Simulation summary

## Zn2SiO4 [Fddd]
r2SCAN meta-GGA results
formation enthalpy: -2.17 eV per atom
measured: Zn2SiO4 (willemite, R-3): formation enthalpy = -391.9 kcal/mol (298 K)

## Na<sub>2</sub>Mg<sub>3</sub>Pb<sub>2</sub> [Ibam, no. 72]
r2SCAN meta-GGA results
mean atomic volume: 25.8 Å3/atom

## Co<sub>5</sub>AlSi<sub>2</sub> [Immm, no. 71], (114) face
r2SCAN meta-GGA results
electron work function: 4.78 eV

## GaV2O4 [C2/c]
r2SCAN+U results
density: 5.27 g cm⁻³
energy above the lowest-energy combination of other phases: 20 meV atom⁻¹

## Hf<sub>2</sub>Ti<sub>3</sub>N<sub>4</sub> [P-3m1, no. 164]
r2SCAN meta-GGA results
K<sub>0</sub>: 242 GPa

## BeNiHfS<sub>4</sub> [P4<sub>1</sub>22, no. 91]
r2SCAN+rVV10 results
mean atomic volume: 17.3 Å3/atom

## Fe<sub>2</sub>CuAl<sub>3</sub> [P4/mmm, no. 123], double counting: fixed, bands: pbesol, kelvin: 600
PBEsol+DMFT at 600 K with a fixed double counting, paramagnetic results
paramagnetic DMFT band gap: 0.0 eV
m*/m<sub>band</sub> (DMFT): 1.47
DMFT-calculated electronic heat capacity coefficient per f.u.: 18.5 mJ/(mol K²)
largest long-lived local moment of the paramagnet along a single axis from dynamical mean-field theory: 0.36 Bohr magnetons
maximum instantaneous local moment along a single axis (DMFT): 1.64 Bohr magnetons

## Al2O3(CO2) [P63/mmc]
r2SCAN+rVV10 results
formation enthalpy: -2.38 eV per atom